- Pb3Se8U2 (C2/m): r2SCAN+rVV10 atomic volume 31.1 Å^3/atom
- AuO3Y (Pbcm): r2SCAN meta-GGA atomic volume 13.4 Å^3/atom